{"formula": "(10-10)-oriented wurtzite CdTe surface", "sg": "P63mc, no. 186", "case": "11.9 Å film", "measured": "CdTe (F-43m): ionisation energy 5.9 eV (photoemission threshold)", "xc": "HSE06@PBE", "E_vac − E_VBM [eV]": 5.66}
{"formula": "Li3Bi", "case": "thin film exposing the (0001) face, about 8 Å thick, with Na for the outermost Li", "xc": "PBE", "E_vac − E_VBM [eV]": 1.94}
{"formula": "SnBiSbSe4", "sg": "R3m, no. 160", "case": "freestanding sheet, 2 layers", "xc": "r2SCAN+rVV10", "remark": "doubtful", "E_vac − E_VBM [eV]": 5.53}
{"formula": "(0 1 0)-oriented TiSiN2O surface", "sg": "Cc, no. 9", "case": "5.8 Å film", "xc": "PBEsol", "E_vac − E_VBM [eV]": 5.26}
{"formula": "(0 1 0)-oriented Sr2ZnWO6 surface", "sg": "P21/c, no. 14", "case": "5.6 Å film", "xc": "PBEsol", "E_vac − E_VBM [eV]": 5.25}
{"formula": "(0 0 1)-oriented GeSi2 surface", "sg": "C2/m, no. 12", "case": "11.5 Å film, hydrogen-capped", "xc": "HSE06@PBE", "E_vac − E_VBM [eV]": 4.91}
{"formula": "(11-20)-oriented ordered In0.5Al0.5N surface", "sg": "P3m1, no. 156", "case": "5.0 Å film", "xc": "PBE+D3", "E_vac − E_VBM [eV]": 5.10}
{"formula": "GaAlS3", "sg": "Cc", "case": "(010) surface, 12.8 Å film", "xc": "HSE06@PBE", "E_vac − E_VBM [eV]": 7.17}
{"formula": "(1 0 0)-oriented ordered Cd0.8Hg0.2Te surface", "sg": "I-4, no. 82", "case": "5.1 Å film", "xc": "PBEsol", "E_vac − E_VBM [eV]": 5.31}
{"formula": "SnS", "sg": "Pnma", "case": "(010) surface, 8.0 Å film", "measured": "SnS (Pnma): ionisation energy 4.71 eV (single crystal, 300 K, XPS)", "xc": "LDA", "E_vac − E_VBM [eV]": 5.34}
{"formula": "(1 1 0)-oriented cubic K2SiF6 surface", "case": "11.5 Å film", "xc": "PBE0@PBE", "E_vac − E_VBM [eV]": 10.57}
{"formula": "Hf2ZrSe6", "sg": "R-3, no. 148", "case": "freestanding sheet, 2 layers", "xc": "LDA", "E_vac − E_VBM [eV]": 5.69}